First-principles data

Calculations on the fifth intermediate in the aqueous cleavage of the Si-N bond of Si(NHSiH3)(NH2)2-NHSiH3 (a cluster model of silicon nitride) by HF2⁻ (3 further explicit waters, etchant at 1 mol/L, associative path; at this point: adduct) with B3LYP-D4/C-PCM yield a Si–N_LG distance (LG: leaving group) of 2.068 angstrom, a new Si–F bond length of 1.725 angstrom and an angle between the newly bound group and the leaving group at the reaction center of 178 deg.
Calculations on CF4_ads on molybdenum (110) with rev-vdW-DF2 (remark: this method missed its lab check) yield an energy of adsorption (negative = exothermic) of -0.14 eV and a ΔE_form with HF, CH4 and H2 gases as the energy reference of 2.37 eV.
With rev-vdW-DF2, we obtain for tailed-C7 adsorbed on Ir(211) (tailed-C7: a ring of six bare carbon atoms with a seventh on it) a d_min(C–Ir), adsorbate C to surface Ir of 1.93 angstrom and a maximum C-C bond length within the adsorbate of 1.45 angstrom.
With HSE06 on r²SCAN+rVV10 geometries, we obtain for a 5-layer stack of InSe in AbbA CaaC AbbA CaaC AbbA stacking (stacking written from the bottom layer up, anion sites capitalized) (remark: not checked against measurements) a VBM energy at 0.09 of the Γ→M path referenced to the vacuum level above of -5.876 eV, a layer-resolved VBM weight (layer 1, numbered bottom to top) of 9 %, a layer-resolved VBM weight (layer 2, numbered bottom to top) of 25 %, a layer-resolved VBM weight (layer 3, numbered bottom to top) of 32 %, a layer-resolved VBM weight (layer 4, numbered bottom to top) of 25 % and a layer-resolved VBM weight (layer 5, numbered bottom to top) of 9 %.
Calculations on diffusion of the interstitial H in bulk diamond-cubic Si (q = -1) with DD-PBE0 (remark: not checked against measurements; no finite-size charge correction) yield an E_mig of 0.42 eV.
With r²SCAN + Boltzmann transport with a constant mean free path, we obtain for CaZnSn [P63mc] (after r2SCAN structural relaxation) (remark: this method missed its lab check; the mean Hall coefficient's sign depends on the scattering that is assumed; the bands' parts of the mean Hall coefficient nearly cancel, so unequal scattering could change even its sign) an ordinary RH (B ∥ a, B → 0, 295 K) of -0.869 ×10⁻¹⁰ m³/C, a low-field ordinary Hall coefficient RH at 295 K for B ∥ c of -21.0 ×10⁻¹⁰ m³/C and an ordinary Hall coefficient R0 in the weak-field limit at 295 K, averaged over directions (negative for electron-like carriers) of -7.57 ×10⁻¹⁰ m³/C.
With r²SCAN with semicore states, we obtain for an O atom (bonded to 2 In and 2 Zn at 1.96 to 2.30 Å) in low-density amorphous structure of InGaZnO4 at 5.53 grams per cubic centimetre (defect-free, melt-quenched sample 7) (remark: such values missed their lab check; a learned potential made the glass) a C_Q(¹⁷O) of -2.17 MHz.
With transition-state theory on ωB97M-V//r²SCAN+rVV10, we obtain for tricarbonyl(trimethylenemethane)ruthenium adsorbed on a full inhibitor layer of acetic acid (bound by AcOH + NH2* → C2H3O2* + NH3; 4.3 per nm²) on amorphous Si3N4 with 4.3×10¹⁴ cm⁻² NH2 and 4.3×10¹⁴ cm⁻² NH (in-plane cell area 1.16 nm²) (remark: not checked against measurements; one patch of a glass that a learned potential made; the slab has a lower form; with estimated vibrations) an Arrhenius activation energy of molecular desorption at 250 °C of 0.61 eV, a base-10 logarithm of the rate constant for desorption of the intact molecule in s⁻¹ at 150 °C of 10.2, a base-10 logarithm of the rate constant for desorption of the intact molecule in s⁻¹ at 250 °C of 11.7 and a base-10 logarithm of the rate constant for desorption of the intact molecule in s⁻¹ at 350 °C of 12.6.
Calculations on a stack of pseudomorphic Ge on Si(001) (interface (2)) with HISS (remark: the same calculation in HSE06 missed its lab check) yield a valence band offset (VBM of Ge less that of Si) of 1.03 eV.
Calculations on the reaction Al(dmap)* → Al* + dmap* on Al-terminated θ-CuAl2(001) (dmap: 1-dimethylamino-2-propoxide) with optB88-vdW//rev-vdW-DF2 (remark: the same calculation in rev-vdW-DF2 missed its lab check; DFT didn't follow the whole path) yield an activation barrier relative to the adsorbed reactant of 1.06 eV.
With CCSD(T)//ωB97X-D3(BJ), we obtain for the gas-phase dissociative electron attachment e⁻ + CoF(NH2) → Co(NH2)⁻ + F (remark: not checked against measurements) a 0 K thermochemical limit for the reaction of 4.51 eV.
Calculations on intact adsorbed tricarbonyl(1,3-cyclohexadiene)ruthenium on clean (110) surface of RuAl (adsorption density 1.00 nm⁻²) with r²SCAN on r²SCAN+rVV10 geometries yield a WF after adsorption of 4.26 eV.
With G0W0 from r²SCAN + r²SCAN relaxation energies, we obtain for an As interstitial in ScAl7N8 [Cm] (ordered alloy) (remark: a lower state may be missing; an unsure finite-size correction; the host's gap may be too narrow; not converged with the cell's size; not checked against measurements) an ε(5+/3+) − Ev of 1.48 eV.
Calculations on an O vacancy in amorphous Ga-Zn oxide (Ga:Zn = 1:1) (162-atom sample no. 7) with hybrid DFT (HSE06) (remark: a learned potential made the glass; not checked against measurements) yield a long-range Em from the lowest-energy site in the +2 charge state of 1.82 eV.
Calculations on an isolated neutral Ni–Pt atom pair (lowest-lying state found, central collision (b = 0), energy in the centre-of-mass frame) with scalar-relativistic PBE0 (remark: not checked against measurements) yield a distance of closest approach r0 at E = 300 eV of 0.868 angstrom, a distance of closest approach r0 at E = 1000 eV of 0.654 angstrom and a distance of closest approach r0 at E = 3000 eV of 0.480 angstrom.
With B2GP-PLYP-D3(BJ)//ωB97X-D3(BJ), we obtain for the dissociative (e,2e) reaction of gas-phase InCl(NH2) leading to neutral In(NH2) and the Cl⁺ ion (remark: not checked against measurements) a 0 K thermochemical limit for the reaction of 15.07 eV.
With r²SCAN+rVV10, we obtain for the reaction Ru(tmm)(CO)3 → Ru(tmm)(CO)2* + CO (Ru(tmm)(CO)3 = tricarbonyl(trimethylenemethane)ruthenium) at a full inhibitor layer of 3-hexyne (bound by hexyne + H* → C6H11*; 2.7 per nm²), less one molecule per cell, on amorphous MoO3 with 4.1 OH per nm² (a model of molybdenum's native oxide) (1.46 nm² cell) (remark: an unconfirmed saddle; one patch of a glass that a learned potential made) a transition-state Bader charge of the reacting O atom of -0.84 e, a transition-state Bader charge of the reacting Ru atom of 0.86 e and a transition-state Bader charge of the reacting C atom of 1.18 e.
Calculations on interstitial Cl in Al3Li [Pm-3m] with LAK + defect scattering theory (remark: not checked against measurements; a host atom left its site as it relaxed) yield a specific residual resistivity (dilute limit) of 11.3 μΩ cm per at.%.
With PBE0-D3(BJ)//ωB97X-D3(BJ), we obtain for the gas-phase dissociative ionization e⁻ + WO2(OMe) → WO2 + OCH3⁺ (rearranged) + 2 e⁻ (remark: not checked against measurements) a 0 K thermochemical limit for the reaction of 12.17 eV.
With r²SCAN ΔSCF on r²SCAN+rVV10 geometries, we obtain for a surface Ti atom (bonded to 5 N, and to C of the adsorbate; 0.1 Å below the adsorbate-free surface's top heavy atom; one of 2 alike) beside the adsorbed product of the step RuCp2 → Ru(C5H5)* + C5H5* on clean (100) surface of TiN (adsorption density 0.86 nm⁻²) (remark: its lab check passed, but had no case like this; its calibration, in a metal, may not carry over; the product may have lower forms) an EB(Ti 2p3/2) (EF = 0, calibrated to one experimental line) of 454.92 eV.
Calculations on a monolayer of NbOBr2 isostructural with NbOI2 (at +4% strain along the halogen-bridged axis with the other axis held, uniform polarization reversal at fixed lattice) with HSE06 on r²SCAN+rVV10 geometries (remark: not checked against measurements; not at this method's own saddle) yield a switching barrier of 31.89 meV per 8-atom cell.
With harmonic transition-state theory on r²SCAN+rVV10//rev-vdW-DF2, we obtain for the dissociation of SiHN(C(CH3)(NCH3))(CH3)* into SiN(C(CH3)(NCH3))(CH3)* and H* on Si-terminated NiSi2(111) (remark: the same calculation in rev-vdW-DF2 missed its lab check on barriers) a 200 °C forward rate constant, log10(k/s⁻¹) of 8.6, a 300 °C forward rate constant, log10(k/s⁻¹) of 9.4, a 400 °C forward rate constant, log10(k/s⁻¹) of 9.9 and a 300 °C reverse rate constant per site at unit coverages, log10(k/s⁻¹) of 9.5.
Calculations on one CH4 molecule in low-density amorphous SiO2 (energetically preferred site in one glass model, centered 3.2 Å from the nearest atom of the unperturbed network, closest approach H–O at 2.68 Å, guest at rest) with r²SCAN+rVV10 (remark: the glass is a bond-switching model) yield a 13th highest harmonic normal-mode frequency of the gas species with the glass network fixed of 120 cm⁻¹, a 14th highest harmonic normal-mode frequency of the gas species with the glass network fixed of 90 cm⁻¹ and a 15th highest harmonic normal-mode frequency of the gas species with the glass network fixed of 80 cm⁻¹.
With transition-state theory on r²SCAN+rVV10, we obtain for the reaction Ru(tmm)(CO)3 → Ru(tmm)(CO)2* + CO* (Ru(tmm)(CO)3 = tricarbonyl(trimethylenemethane)ruthenium) at a full inhibitor layer of butylphosphonic acid (bound by BuPO3H2 → PC4H10O3* + ½ H2; 5.7 per nm²), less one molecule per cell, on bare Ru(0001) slab (supercell area 1.57 nm², p_gas = 10 Pa) (remark: not checked against measurements; from a constrained structure, not a true saddle; the inhibitors move aside, over an unknown barrier; the reference layer relaxed to a lower form; with estimated vibrations) a lg(A/s⁻¹) for the forward reaction of the adsorbed reactant, T = 250 °C of 12.5 and a log10 of the rate constant from the adsorbed state in s⁻¹ at 250 °C of -18.6.
With a collision-limit estimate on r²SCAN-D4//PBE0-D3(BJ), we obtain for the gas-phase reaction Ti(NMe2)(OH)3 → Ti(OH)3 + NMe2 (remark: not checked against measurements) a log10(k∞,max/s⁻¹) at 200 °C of -13.8, a log10(k∞,max/s⁻¹) at 300 °C of -8.1 and a log10(k∞,max/s⁻¹) at 400 °C of -4.1.
Calculations on an H atom (neighbours In at 1.86 Å (which has 5 O), In at 2.34 Å (5 O); nearest O at 2.67 and 2.82 Å) at an O vacancy holding one H (charge +1; as H on metal; the missing O was bonded to 3 In; nearest metals In at 2.3 Å, In at 2.7 Å, In at 2.8 Å, In at 2.8 Å and In at 3.6 Å) in amorphous In2O3 with DFT (r2SCAN) (remark: such values missed their lab check, which had only other elements; a learned potential made the glass) yield a ²H QCC (C_Q) of 0.036 MHz and a quadrupolar asymmetry of 0.37.
Calculations on Mo((CH3)3CN)(NH2)* → Mo(NH2)* + (CH3)3CN* on the Mo/N-terminated β-Mo2N(001) surface with rev-vdW-DF2 (remark: this method puts whole depositions too far uphill; the program warned about an electronic state) yield a reaction energy with each species adsorbed separately of 1.04 eV.
Calculations on an O atom (bonded to 1 In and 3 Zn; 2.60 Å from the defect) at an O vacancy holding one H (charge +1; as H on metal; the missing O was bonded to 1 In and 3 Zn; nearest metals Zn at 1.8 Å, In at 2.1 Å, Zn at 2.4 Å, Zn at 2.4 Å and In at 3.6 Å) in a-InGaZnO (In:Ga:Zn = 5:1:6) with LAK on r²SCAN geometries (remark: such values missed their lab check; a learned potential made the glass) yield a C_Q(¹⁷O) of 3.72 MHz.
Calculations on Sn migration by the vacancy mechanism in CoSi2 [Fm-3m] (on Si's site, paired with a vacancy of Si) with RPBE on r²SCAN geometries (remark: not checked against measurements; a structure wasn't relaxed in its final electronic state; activation energies built on it missed their lab check) yield an Em (3D) of 1.31 eV and an E_saddle,max (solute hops) − E_min (solute–vacancy pair) of 1.31 eV.
Calculations on a Ga atom (bonded to 4 O; 3.52 Å from the defect) at interstitial H (charge +1; as a hydroxyl; nearest metals Ga at 2.3 Å, Ga at 2.4 Å, Zn at 2.4 Å, Ga at 2.7 Å and Ga at 2.8 Å) in gallium zinc oxide (amorphous, 5 Ga per 1 Zn) with LAK on r²SCAN geometries (remark: such values missed their lab check; a learned potential made the glass) yield a ⁷¹Ga quadrupolar coupling constant C_Q of 14.8 MHz.
With r²SCAN+rVV10, we obtain for one Mo atom on free-standing monolayer h-BN with a single B vacancy, at 2% biaxial tension (where it lands) a q_Bader(Mo) of 1.43 e, a Hirshfeld spin moment of Mo of 2.56 μ_B, a net magnetic moment (spin) of 3 μ_B and a d_min(Mo–N) of 1.94 angstrom.
With DFT-PBEsol, we obtain for the step along [010] on the (100) surface of Cu [Fm-3m] (unreconstructed, one layer high, from the vicinal (701) surface with terraces 12.5 Å wide, for the Cu atom with 6 neighbours within 3.03 Å) a z − z_bulk (z along the outward normal of the vicinal surface) of -0.13 angstrom, a mean bond-length relaxation (d − d_bulk)/d_bulk of -2.6 % and a centroid of the occupied d-projected DOS with respect to EF of -2.30 eV.